Q: What does r2SCAN give for perovskite InCrO3?
A: The magnetic moment is 0.00 μB/atom.

Q: What does r2SCAN give for orthorhombic ScFeAl (Amm2)?
A: The magnetic moment is 0.56 μB/atom.

Task: estimate the r2SCAN result for cubic AlZr31N32 (Pm-3m).
Answer: magnetic moment 0.00 μB/atom

Q: What does r2SCAN+rVV10 give for triclinic Hg8Cd3MoTe12 (P1)?
A: The magnetic moment is 0.00 μB/atom.

Q: What does r2SCAN+rVV10 give for Cs4BaCl6 (R-3c)?
A: The magnetic moment is 0.00 μB/atom.

Q: What does r2SCAN+rVV10 give for cubic rubidium sulfide?
A: The magnetic moment is 0.00 μB/atom.

Task: estimate the r2SCAN result for monoclinic lithium nickel oxide (LiNiO2) (C2/m) (remark: the magnetic order is undecided).
Answer: magnetic moment 0.25 μB/atom

Task: estimate the r2SCAN+rVV10 result for tetragonal HfVGe (P4/nmm) (remark: the magnetic order is undecided).
Answer: magnetic moment 0.00 μB/atom

Task: estimate the HSE06+D3 result for orthorhombic PbGeS2 (Pmc2_1).
Answer: magnetic moment 0.00 μB/atom

Q: What does r2SCAN give for Th2C3 (I-43d)?
A: The magnetic moment is 0.00 μB/atom.

Q: What does r2SCAN give for monoclinic Y8Rh5C12 (C2/m)?
A: The magnetic moment is 0.00 μB/atom.

Q: What does r2SCAN give for Zr3BS3 (P21/m)?
A: The magnetic moment is 0.00 μB/atom.